Within vdW-DF-cx, a neutral Ta vacancy in Ti2TaRu4Al [R3m] (32-atom cell, from the pure elements) (remark: doubtful: it includes the strain energy of another functional's geometry) is found to have a defect formation energy of 4.7 eV.

Within DFT-PBEsol, the neutral sulfur vacancy (V_S) (6-fold site) in YLa6S8 [I4/mmm, #139] (cell size N_atoms = 30) is found to have a density of states within about 0.4 eV of the Fermi level of 0.477 states/eV per atom.

Ag2CdGeS4 [Pmn21] was studied in DFT-r2SCAN, where its density equals 4.778 g/cm³, its mean distance to the nearest neighbour equals 2.339 Å, its lattice constant a equals 7.793 Å, its lattice constant b equals 7.088 Å, its lattice constant c equals 6.656 Å and its mean distance from Ge to its 4 nearest neighbours equals 2.231 Å. Experiment gives it a density of 4.8334 g/cm³ (orthorhombic, Pmn2_1, X-ray density).

Within DFT-PBEsol, ScPd7Ga2 [I4/mmm] is found to have an energy of formation of -0.7 eV/atom.

the Ti3NSe(110) surface [Cmcm, #63] (6.1 Å thick film) was studied in mBEEF, where its density of states within about 0.2 eV of the Fermi level equals 0.555 states/eV per atom.

A vanadium substitutional on manganese in Cu2NiMn [I4/mmm, #139] (sublattice concentration 1/9) was studied in r2SCAN+rVV10, where its density of states within about 0.4 eV of the Fermi level equals 0.454 states/eV per atom, its spin polarisation near the Fermi level equals 0.64 %, its net spin moment of the cell equals 35.39 μB and its largest spin moment on one atom equals 3.813 μB.

Within DFT-HSE06, Rb2PtBr2I4 [I4/mmm] is found to have a computed widest gap near the Fermi level of 1.227 eV and a computed gap between filled and empty levels of 1.227 eV.

A neutral H interstitial in NaSrTa2O6 [Cmmm] (30-atom cell) was studied in DFT-HSE06, where its density of states within about 0.4 eV of the Fermi level equals 0.139 states/eV per atom.

Ti substituting for Sc (next to 1 Pd, 4 Rh and 3 Zn) in Sc4Rh2PdZn [R-3m] (1 in 16) was studied in SevenNet-l3i5 (machine-learned potential), where its substitution energy equals 0.5 eV.

An arsenic substitutional on tin (As_Sn) (next to 2 Si and 2 Sn) in Sn2GeSi11 [P1, #1] (sublattice concentration 1/4) was studied in SevenNet-l3i5 (machine-learned potential), where its substitution energy equals -0.2 eV.

Within DFT-HSE06, a chlorine substitutional on oxygen (Cl_O) in Ba6Ge2O [P21/c, #14] (sublattice concentration 1/4) is found to have a net spin moment of the cell of 1 μB and a largest spin moment on one atom of 0.041 μB.

Within TM, the (11-20) surface of K2PbSnAs2 [P3m1] (4.2 Å film) is found to have a computed band gap of 0.9 eV.

Ga2Ag2Mg2Ba [R-3m, #166] was studied in r2SCAN+SOC, where its density of states within about 0.2 eV of the Fermi level equals 0.526 states/eV per atom.

the Hg2MgTe3(100) surface [Cmc21, #36] (13.7 Å thick film) was studied in DFT-PBEsol, where its ionization energy equals 5.3 eV.

Within DFT-r2SCAN, the Fe10Si(100) surface [C2/m, #12] (5.0 Å thick film) is found to have a work function of 4.0 eV.

Within DFT-PBEsol, a titanium substitutional on iron (Ti_Fe) in FeLa2LiO6 [R-3, #148] (sublattice concentration 1/4) (remark: not the ground state; doubtful) is found to have a net spin moment of the cell of 9.94 μB.